Calculated properties

## V4Rh4Co(0 0 1) surface [I4/mmm, no. 139], 5.5 Å film
MACE-MPA-0 (machine-learned potential) results
surface energy: 2.4 J/m²

## Ir3RhSn2 [Pmn21, no. 31]
PBEsol results
volume: 16 Å³ per atom

## HfSnSSe3, neutral S_Sn defect in a sheet, 24-atom cell
HSE06 results
computed widest gap near the Fermi level: 1.346 eV
computed gap between filled and empty levels: 1.346 eV

## Ga2AlP3 [Cc, no. 9], neutral V_Al defect, 48-atom cell
PBEsol results
remark: doubtful: the moment doesn't fit the electron count, so bands are partly filled on this k-mesh
net spin moment of the cell: 0.507 μB
largest spin moment on one atom: 0.106 μB

## ordered Sn0.25Si0.5Ge0.25Se2 [C2, no. 5]
MACE-MPA-0 (machine-learned potential) results
energy of formation: -0.4 eV per atom

## Sr3Pd4Sb4 [Immm, no. 71], neutral V_Sb defect (5-fold site), 33-atom cell, from the pure elements
PBEsol results
defect formation energy: 2.8 eV

## Cs2Br2Cl3F [P3m1, no. 156]
HSE06+BSE results
binding energy of the lowest direct exciton: 3.248 eV

## VGe3O8 [Immm, no. 71]
r²SCAN results
energy of formation: -2.1 eV per atom

## Li2UBr6 [P-31c, no. 163], freestanding sheet, 2 layers
HISS results
remark: not the ground state
largest spin moment on one atom: 1.940 μB

## Ga2AlAs3(1 0 0) surface [C2, no. 5], 18.0 Å film
PBEsol results
computed band gap: 0.8 eV

## Zr3Ge2SiN8 [Imm2, no. 44], Nb_Zr defect (6-fold site), 1 in 6
HSE06 results
remark: doubtful
computed widest gap near the Fermi level: 1.201 eV

## B11 TiAu [P4/nmm], Y substituting for Ti, 1 in 16
LDA results
remark: doubtful: it includes the strain energy of another functional's geometry
substitution energy: 0.7 eV